Compound & Case & Theory & Cl-Si distance at the transition state (a bond that the reaction forms) [Å] & Nb-F distance at the transition state (a bond that the reaction forms) [Å] & Nb-Cl distance at the transition state (a bond that the reaction breaks) [Å] & F-Si distance at the transition state (a bond that the reaction breaks) [Å] & Lower bound on the transition state's imaginary frequency [cm-1] \\
\hline
α-cristobalite SiO2(101) with 4.9 F per nm² & ligand transfer F* + NbCl5 → Cl* + NbFCl4, which hands Cl to a top Si atom (originally bonded to 3 O and 1 F), 1.63 nm² cell & r2SCAN+rVV10 & 2.43 & 2.18 & 2.51 & 1.74 & 56 \\